Calculated properties

Ir-Ir contact between fcc (111) faces with interfacial O at 3.5 at/nm², bottom-to-top order, close-packed directions parallel, both leads aligned / LAK + Landauer transport (remark: the same calculation in r2SCAN missed its lab check on sharp joins of pure metals; an idealized interface) / specific resistance 0.287 fΩ m² / mean electron reflection probability 34.8 % / Landauer conductance per area 1.213 ×10¹⁵ S/m²
(11-24) twin boundary of TaN with the WC structure / r2SCAN + Landauer transport (remark: this method missed its lab check on pure metals' clean boundaries; sensitive to the cell, as the crystal has few channels) / specific resistance 557 fΩ m² / mean electron reflection probability 93.5 % / Landauer conductance per area 0.001679 ×10¹⁵ S/m²
Σ3 CSL asymmetric tilt boundary in bcc Mo (GB planes (552) and (112), rotation axis [1-10]) / r2SCAN + Landauer transport (remark: this method missed its lab check; may not be converged) / specific resistance 0.875 fΩ m² / mean electron reflection probability (incident from the (552) grain) 50.9 % / mean electron reflection probability (incident from the (112) grain) 51.4 % / Landauer conductance per area 0.5843 ×10¹⁵ S/m²
43° asymmetric boundary in hcp ruthenium where an (-6 4 2 11) plane meets an (3 -2 -1 -1) plane / LAK + Landauer transport (remark: the same calculation in r2SCAN missed its lab check) / specific resistance 0.823 fΩ m² / mean electron reflection probability (incident from the (-6 4 2 11) grain) 60.2 % / mean electron reflection probability (incident from the (3 -2 -1 -1) grain) 54.2 % / Landauer conductance per area 0.6951 ×10¹⁵ S/m²
Σ41 (910)[001] symmetric tilt grain boundary in fcc Rh / PBEsol + Landauer transport (remark: the same calculation in r2SCAN missed its lab check) / specific resistance 0.206 fΩ m² / mean electron reflection probability 32.7 % / Landauer conductance per area 1.589 ×10¹⁵ S/m²
Σ67 (972)[-111] symmetric tilt grain boundary in bcc W / LAK + Landauer transport (remark: the same calculation in r2SCAN missed its lab check) / specific resistance 1.59 fΩ m² / mean electron reflection probability 53.2 % / Landauer conductance per area 0.3347 ×10¹⁵ S/m²
Σ83 (119)[1-10] symmetric tilt grain boundary in fluorite CoSi2 / LAK + Landauer transport (remark: the same calculation in r2SCAN missed its lab check on pure metals' clean boundaries; a lower structure may exist) / specific resistance 1.31 fΩ m² / mean electron reflection probability 50.7 % / Landauer conductance per area 0.3861 ×10¹⁵ S/m²
Ru(0001)/TiN(111)(11 atomic planes, N-terminated, rock salt)/Ru(0001), with hcp Ru on both sides, layers given from bottom to top, coincidence supercell of 9:7:9 surface cells, strain ≤ 1.6%, close-packed directions rotated by 19° then 19° from one crystal to the next / r2SCAN + Landauer transport (remark: this method missed its lab check on sharp joins of pure metals; an idealized interface) / specific resistance 2.19 fΩ m² / mean electron reflection probability 78.9 % / Landauer conductance per area 0.3608 ×10¹⁵ S/m²